DFT results

## Li3CuCl4 (R3m), (11-20) surface, 7.6 Å film
HISS results
electron affinity: 1.9 eV